perovskite strontium hafnium sulfide (Pnma) (gap: HSE06, wavelength: 450, thickness: 500) was studied in r2SCAN with independent particles and HSE06's gap, where absorption reaches 1 per μm, where its photon energy at which absorption reaches 1 per μm equals 2.38 eV.

Ba2CdO2S (R3m) (gap: HSE06, wavelength: 589, thickness: 500) was studied in r2SCAN with independent particles and HSE06's gap, where absorption reaches 1 per μm (remark: by direct transitions alone, 0.07 eV above the indirect gap), where its photon energy at which absorption reaches 1 per μm equals 3.15 eV.